First-principles data

crystal & symmetry & case & method & V_N hopping barrier E_mig for the easiest percolating pathway [eV] \\
\hline
Zr2GaN & P6_3/mmc & ion: N, by: vacancy, directions: 1 & r²SCAN (on a learned potential's structures, which DFT didn't relax again where its forces were small, with any size correction from that potential's own relaxations) & 2.74 \\